{"formula": "ordered In0.5Al0.5Sb", "sg": "P3m1", "case": "[11-20]–[0001] shear strain: +5.4%", "xc": "HSE06@PBE", "calculated direct gap Eg,dir [eV]": 0.984}